Simulation summary

r2SCAN+D3(BJ) gives Ge7Sn (space group Amm2) a volume of 24.1 Å³/atom.